Computed values

Task: estimate the r²SCAN+rVV10 result for a neutral Ni vacancy in Zr2PdNiCu2Ga2 in P-4m2 (32-atom cell, from the pure elements).
Answer: formation energy E_f 1.05 eV

Task: estimate the PBEsol result for LaTa2Ru3 in P4/mmm.
Answer: compression modulus 177 GPa

Task: estimate the HSE06 result for B5P2AsSb2(010) surface in #44 (film thickness 6.8 Å).
Answer: computed smallest valence-to-conduction band gap at the same k-point 1.304 eV

Q: What does r2SCAN give for substitutional Te on the Se site in Bi2Ni3Se2 in #199 (1 out of 8)?
A: The cell length a is 8.197 Å, the average distance from the impurity site to the 3 nearest atoms is 2.448 Å and the per-atom volume change ΔV/V0 is 1.474 %.

Task: estimate the PBEsol result for Au2Ag4PdMg in #69.
Answer: V/N 16.5 Å³ per atom

Task: estimate the MACE-MPA-0 (machine-learned potential) result for BiCuO3 in #14.
Answer: heat of formation -0.99 eV per atom

Q: What does SG4 give for In2Zn4Zr3 in #12 (remark: doubtful: it includes the strain energy of another functional's geometry)?
A: The heat of formation is -0.32 eV per atom.

Q: What does PBEsol give for the (001) surface of scheelite-type CaMoO4 in I41/a (8.5 Å film)?
A: The electron affinity is 4.10 eV.